1. free-standing (010) slab of monoclinic (P21/c) HfO2 with 3 cation layers, without adsorbed species: one-shot HSE06 on r2SCAN+rVV10 orbitals and geometries (remark: not checked against measurements; it may have no barrier to the lower form; only metastable; the k-mesh can miss a band edge) electron affinity (from the bulk band edge, mean of both faces) 3.16 eV